First-principles data

Task: estimate the BLYP result for the Hg_Cu defect (site 2 of 3) in Cu₂GaAlO₄ [Imm2, #44] (1 in 8).
Answer: net μ_spin per cell 0.968 μ_B and max. atomic spin moment ms 0.264 μ_B

Q: What does HSE06+D3(BJ) give for a neutral Ga-on-Se antisite (site 4 of 7) in In5Ga3TeSe7 [Pm] (32-atom cell)?
A: The calculated largest energy gap near the Fermi level is 0.450 eV and the calculated HOMO-LUMO energy gap ΔEHL is 0.000 eV.

Q: What does PBEsol give for the (100) surface plane of In₂AlSb₃ [Pmmn, #59] (10.0 Å film)?
A: The mean nearest-neighbour distance is 2.895 Å, the slab thickness d between the centres of the outermost atoms is 8.520 Å and the shortest nearest-neighbor distance is 2.747 Å.

Q: What does HSE06 give for the (110) surface of Ca5Mg [P4/mmm] (8.4 Å film)?
A: The density of states within about 0.2 eV of the Fermi energy is 0.822 states/eV per atom.

Task: estimate the PBEsol+SOC result for delafossite cuprous ferrite [R3̄m, #166].
Answer: density of states within about 0.4 eV of the Fermi energy 0.819 states/eV per atom, max. atomic spin moment ms 3.653 μ_B and maximum absolute m_orb over all atomic sites 0.036 μ_B
Experiment gives CuFeO2 (R-3m) an ordered moment of 4.4 μB (delafosite, for Fe).

Q: What does HSE06+D3 give for a 2D sheet of BiSeI (bismuth selenoiodide) [P2₁/m, #11] (3 layers)?
A: The electron band mass is 0.21 m₀.

Q: What does r2SCAN give for the Ca_Mg defect in MgHf₂Zr [P4mm, #99] (1 in 9)?
A: The density of states within about 0.4 eV of the Fermi energy is 0.885 states/eV per atom.

Q: What does r2SCAN+rVV10 give for the (010) surface plane of AgCoF₄ [Cmmm, #65] (14.5 Å film) (remark: not the ground state)?
A: The CBM depth below vacuum is 6.8 eV.

Q: What does HSE06 give for BaCa₃Se₄ [Imma, #74]?
A: The a is 6.175 Å, the b-axis length is 6.183 Å, the cell parameter along the c axis is 24.39 Å, the ρ_calc is 4.091 g cm⁻³, the mean nearest-neighbour distance is 2.971 Å and the avg. distance from Ba to its 6 NNs is 3.139 Å.

Q: What does PBEsol give for the Zn_Fe defect in Fr₃FeF₆ [Fm3̄m, #225] (1 in 4)?
A: The calculated largest energy gap near the Fermi level is 1.000 eV and the calculated HOMO-LUMO energy gap ΔEHL is 0.000 eV.

Task: estimate the HSE06 result for the (112̄0) surface plane of CaPtAs [P6̄m2, #187] (6.3 Å film).
Answer: calculated energy gap 0.0 eV
Experimentally, bulk CaPtAs (I41md) has a band gap of 0 eV (a metal, no gap).

Task: estimate the HSE06 result for the (010) surface plane of B₄NP₂As [Cm, #8] (4.6 Å film).
Answer: calculated energy gap 0.7 eV

Q: What does r2SCAN give for the V_Ga× defect in MgPt₂Ga [I4/mmm, #139] (32-atom cell)?
A: The mean outward relaxation of the nearest neighbours around the defect is -0.026 Å and the maximum host-atom displacement is 0.238 Å.

Q: What does PBEsol give for the Mo_W× defect in a sheet of WMoSeTe₃ (36-atom cell, from the pure elements)?
A: The formation enthalpy is -0.5 eV.

Task: estimate the HSEsol result for substitutional vanadium on the germanium site in Hf₂Ge [I4/mcm, #140] (1 in 8).
Answer: density of states within about 0.4 eV of the Fermi energy 0.535 states/eV per atom

Q: What does HSE06 give for the Y_Na× defect in NaYCoWO₆ [P2₁, #4] (40-atom cell) (remark: doubtful)?
A: The calculated largest energy gap near the Fermi level is 2.293 eV and the calculated HOMO-LUMO energy gap ΔEHL is 0.283 eV.

Q: What does r2SCAN give for the V_Zr× defect in K₂Ag₂ZrS₄ [C2, #5] (36-atom cell, from the pure elements) (remark: doubtful: it includes the strain energy of another functional's geometry)?
A: The formation enthalpy is 8.5 eV.

Task: estimate the HSE06 result for LiPrGe [P-62m].
Answer: net spin moment 0.7 μB/atom

Q: What does SevenNet-0 (machine-learned potential) give for the (010) surface plane of Pb₃TeO₄I₂ [Amm2, #38] (5.7 Å film)?
A: The specific surface energy is 0.3 J/m2.

Q: What does HSE12+SOC give for a (100) film of SrAuP (about 8 Å thick (on the ordered crystal's own axes), with Ag for the outermost Au) (remark: doubtful: so small a gap may close between the k-points)?
A: The calculated energy gap is 0.1 eV.

Task: estimate the r2SCAN result for Cu₅Si (pentacopper silicide) [Cm, #8].
Answer: a 9.300 Å, b-axis length 2.617 Å and cell parameter along the c axis 5.942 Å

Q: What does LDA give for VRuCoNi [Pmmm, #47]?
A: The density of states within about 0.4 eV of the Fermi energy is 1.050 states/eV per atom, the spin polarization P close to the Fermi level is -3.51 % and the max. atomic spin moment ms is 0.522 μ_B.

Task: estimate the r2SCAN result for Nb2Te [C2/m].
Answer: density of states within about 0.4 eV of the Fermi energy 0.579 states/eV per atom

Task: estimate the r2SCAN result for Mg3CrN4 [Pmn21].
Answer: a 6.556 Å, b-axis length 5.678 Å and cell parameter along the c axis 5.147 Å